r2SCAN+U run on ZnFe5O9 [P-1] finished: computed bandgap = 0.00 eV
r2SCAN run on rhombohedral Ca3CuLiO6 [No. 167] finished: computed bandgap = 0.65 eV